Calculated properties

- Ag2FeGaO4 [P-3m1]: r2SCAN+U highest phonon frequency ω_max 686 cm⁻¹, average phonon frequency 315 cm⁻¹, Debye temperature θD from the average phonon frequency 605 K, width of the widest forbidden frequency range between phonon bands 0 cm⁻¹, zero-point vibrational energy (ZPVE) 58.6 meV atom⁻¹, specific heat capacity at constant volume cV (T = 298 K) 0.395 J/(g K)